1. AlBNP [P-6m2], at 1 GPa: PET-OMat-S+D3(BJ) (machine-learned potential) mean atomic volume 14 Å^3/atom
2. monoclinic ordered Ge$_{0.3}$Si$_{0.7}$ [Cm, #8], under biaxial strain of +1% in the (100) plane: PET-MAD-S 1.6 (machine-learned potential) mean atomic volume 21 Å^3/atom
3. antifluorite GeMg$_2$, under 2 GPa pressure: GGA-PBE mean atomic volume 22 Å^3/atom
4. LiScS2 [P3m1], +0.5% biaxial strain in the (0001) plane: PBE+D3(BJ) mean atomic volume 20 Å^3/atom